Computed values

LiZr₂RhIrCuSn₂ (space group R3m, #160), temperature: 600, bands: hse06, carriers: holes, doping: 19 by AMSET without the carriers' screening of phonons (r2SCAN's bands fitted to HSE06's, with spin-orbit coupling) → hole mobility at 600 K (AMSET) 17 cm²/(V s), μ_h (AMSET, 600 K, second-best axis) 18 cm²/(V s), polar optical phonon (POP) fraction of intrinsic hole scattering at 600 K 92 %, Fröhlich scattering rate for holes in the pristine material at 600 K 95.6 per ps, AMSET-calculated mobility at 600 K for a hole concentration of 10¹⁹ cm⁻³ 16 cm²/(V s), p-type conductivity at p = 10¹⁹ cm⁻³ and 600 K (AMSET) 25 S/cm